DFT results

crystal  space group  theory  result
Mn5CrO12  C2/m  r2SCAN+U+rVV10  average Bader volume per Mn atom 6.8 Å^3; average Bader volume per Cr atom 6.8 Å^3; average Bader volume per O atom 12.3 Å^3
MnAl2  Cmmm  r2SCAN meta-GGA  average Bader volume per Mn atom 16.4 Å^3; average Bader volume per Al atom 13.3 Å^3
Sr2GeSe4  P21  r2SCAN+rVV10  average Bader volume per Sr atom 19.8 Å^3; average Bader volume per Ge atom 14.7 Å^3; average Bader volume per Se atom 36.1 Å^3
Cu6Au12Ge  R-3  r2SCAN meta-GGA  average Bader volume per Cu atom 11.5 Å^3; average Bader volume per Au atom 18.1 Å^3; average Bader volume per Ge atom 14.5 Å^3
Pt3Al  Pm-3m  r2SCAN meta-GGA  average Bader volume per Pt atom 17.9 Å^3; average Bader volume per Al atom 5.1 Å^3
BaSr3Pt  I4mm  r2SCAN+rVV10  average Bader volume per Ba atom 44.9 Å^3; average Bader volume per Sr atom 42.8 Å^3; average Bader volume per Pt atom 58.4 Å^3
Sc6CrTe2  P-62m  r2SCAN meta-GGA  average Bader volume per Sc atom 15.0 Å^3; average Bader volume per Cr atom 37.9 Å^3; average Bader volume per Te atom 38.1 Å^3
C4H7N2O3PZn  P212121  r2SCAN+rVV10  average Bader volume per Zn atom 11.0 Å^3; average Bader volume per C atom 9.6 Å^3; average Bader volume per P atom 3.7 Å^3; average Bader volume per O atom 17.6 Å^3; average Bader volume per N atom 12.2 Å^3; average Bader volume per H atom 6.5 Å^3